First-principles data

FePdNi (space group C2/m) / mBEEF / density of states N(E) averaged over approximately EF ± 0.2 eV: 0.567 states/eV per atom / spin polarization near the Fermi level: -53.90 % / largest local spin magnetic moment μ_spin: 3.170 Bohr magnetons